Zn2SnGeN4 (Pc) | GGA-PBE | E_f: -0.15 eV atom⁻¹
Hf3S4Se2 (Cm), two-dimensional crystal, 1 layer | HSE06@PBE | theoretical minimum direct band gap: 1.887 eV